Crystal; Space group; Theory; Remark; Top optical phonon [cm-1]
CaAuAl2; Cmcm; PET-MAD-S 1.6 (machine-learned potential); without LO-TO splitting; 319
Ru4VZr5; P4/mmm, No. 123; PBEsol; "not the ground state; doubtful; without LO-TO splitting"; 270
CoPtCu2; P4mm; r2SCAN; without LO-TO splitting; 257
CuIrO5Sr; C2/c, No. 15; MACE-MPA-0 (machine-learned potential); without LO-TO splitting; 624